Calculated properties

amorphous-phase In₂O₃, O atom (bonded to 3 In; 3.30 Å from the defect) at interstitial H (charge -1; as a hydroxyl; nearest metals In at 2.3 Å, In at 2.6 Å, In at 2.7 Å, In at 2.8 Å and In at 3.0 Å)
functional: r2SCAN
remark: such values missed their lab check; a learned potential made the glass; it may ionize in a larger cell; metals trap two of the electrons, and in HSE06 such forms are almost never as stable as charge +1; includes a lasting rearrangement of the glass
¹⁷O quadrupole coupling C_Q (eQV_zz/h): 5.21 MHz
quadrupolar asymmetry: 0.36

amorphous In-Ga-Zn-O (In:Ga:Zn = 3:2:1), O atom (bonded to 2 In and 1 Ga at 1.83 to 2.11 Å), defect-free, quenched sample 2
functional: LAK on r²SCAN geometries
remark: such values missed their lab check; a learned potential made the glass
¹⁷O quadrupole coupling C_Q (eQV_zz/h): 4.93 MHz

non-crystalline InGaZnO₄ formed by cooling at 270 kelvin per picosecond, O atom (bonded to 1 In, 1 Ga and 1 Zn at 1.80 to 2.10 Å), defect-free, quenched sample 2
functional: HSE06 on r²SCAN geometries
remark: such values missed their lab check; a learned potential made the glass; the sign means little, as η is near 1
¹⁷O quadrupole coupling C_Q (eQV_zz/h): 4.69 MHz

amorphous Ga-Zn oxide (Ga:Zn = 2:1), O atom (bonded to 3 Ga at 1.86 to 1.92 Å) (the 2nd highest in coupling of 3 such), defect-free, quenched sample 1
functional: r²SCAN with semicore states
remark: such values missed their lab check; a learned potential made the glass
¹⁷O quadrupole coupling C_Q (eQV_zz/h): 6.12 MHz

amorphous Ga2O3, O atom (bonded to 3 Ga; 2.78 Å from the defect) at interstitial H (charge -1; as a hydroxyl; nearest metals Ga at 2.5 Å, Ga at 2.5 Å, Ga at 2.8 Å, Ga at 3.0 Å and Ga at 3.0 Å)
functional: HSE06 on r²SCAN geometries
remark: such values missed their lab check; a learned potential made the glass; metals trap two of the electrons, and in HSE06 such forms are almost never as stable as charge +1; includes a lasting rearrangement of the glass
¹⁷O quadrupole coupling C_Q (eQV_zz/h): 5.63 MHz

amorphous In-Zn mixed oxide with a molar In-to-Zn ratio of 1:1, O atom (bonded to 3 In; 3.55 Å from the defect) at an O vacancy holding two H (charge +2; as one H on metal and a hydroxyl; the missing O was bonded to 4 In; nearest metals In at 2.0 Å, In at 2.1 Å, In at 2.4 Å, In at 2.6 Å and In at 3.5 Å)
functional: r2SCAN
remark: such values missed their lab check; a learned potential made the glass
¹⁷O quadrupole coupling C_Q (eQV_zz/h): 4.99 MHz
quadrupolar asymmetry: 0.21

amorphous In-Ga mixed oxide with a molar In-to-Ga ratio of 1:2, O atom (neighbours Ga at 1.95 Å (which has 5 O), In at 2.10 Å (6 O), In at 2.11 Å (6 O); 3.62 Å from the defect) at an O vacancy (charge 0; the missing O was bonded to 2 In and 1 Ga; nearest metals Ga at 1.6 Å, In at 1.9 Å, In at 2.4 Å, Ga at 3.0 Å and Ga at 3.4 Å)
functional: r2SCAN
remark: such values missed their lab check; a learned potential made the glass
¹⁷O quadrupole coupling C_Q (eQV_zz/h): 5.17 MHz
quadrupolar asymmetry: 0.35

amorphous In-Zn mixed oxide with a molar In-to-Zn ratio of 2:1, O atom (neighbours Zn at 2.03 Å (which has 4 O), In at 2.16 Å (5 O), In at 2.21 Å (5 O), In at 2.47 Å (6 O); 2.4 Å from the defect) at interstitial H (charge -1; as H on metal; nearest metals In at 1.8 Å, In at 1.9 Å, Zn at 2.9 Å, In at 3.0 Å and Zn at 3.4 Å)
functional: r2SCAN
remark: such values missed their lab check; a learned potential made the glass; usually not the lowest form at this charge; the sign means little, as η is near 1
¹⁷O quadrupole coupling C_Q (eQV_zz/h): 2.68 MHz
quadrupolar asymmetry: 0.94

amorphous In-Ga-Zn-O (In:Ga:Zn = 4:2:3), O atom (bonded to 1 In and 2 Ga; to 1 In, 2 Ga and 1 Zn without the defect; 3.47 Å from the defect) at interstitial H (charge -1; as H on metal; nearest metals In at 1.8 Å, In at 2.0 Å, Ga at 2.8 Å, Zn at 3.3 Å and Zn at 3.4 Å)
functional: HSE06 on r²SCAN geometries
remark: such values missed their lab check; a learned potential made the glass; usually not the lowest form at this charge; includes a lasting rearrangement of the glass
¹⁷O quadrupole coupling C_Q (eQV_zz/h): -3.37 MHz

amorphous In-Ga-Zn oxide (In:Ga:Zn = 1:4:1), O atom (bonded to 3 Ga at 1.84 to 2.04 Å), defect-free, quenched sample 1
functional: r²SCAN with semicore states
remark: such values missed their lab check; a learned potential made the glass
¹⁷O quadrupole coupling C_Q (eQV_zz/h): 6.47 MHz

amorphous In-Ga-Zn-O (In:Ga:Zn = 3:1:2), O atom (bonded to 1 In, 1 Ga and 2 Zn at 1.88 to 2.38 Å), defect-free, quenched sample 7
functional: LAK on r²SCAN geometries
remark: such values missed their lab check; a learned potential made the glass
¹⁷O quadrupole coupling C_Q (eQV_zz/h): 2.55 MHz

amorphous In-Ga mixed oxide with a molar In-to-Ga ratio of 1:5, O atom (bonded to 2 In and 2 Ga at 1.96 to 2.32 Å), defect-free, quenched sample 1
functional: r²SCAN with semicore states
remark: such values missed their lab check; a learned potential made the glass
¹⁷O quadrupole coupling C_Q (eQV_zz/h): 1.29 MHz